Calculated properties

We ran r2SCAN on Sc4Ru3Cu [P4/mmm] and found that its shear modulus is 59.5 GPa, its Young's modulus is 156 GPa, its Poisson ratio is 0.31, its density is 6.92 g/cm³, its hydrostatic bulk modulus is 137 GPa and its universal anisotropy index is 0.12.